Computed values

Calculations on monoclinic BaCaPdO3 (space group #15) with r2SCAN (remark: doubtful: the cell and its end members may not have kept one structure) yield a mixing energy relative to Ba2PdO3 and Ca2PdO3 in the Immm structure of 78.44 meV/atom.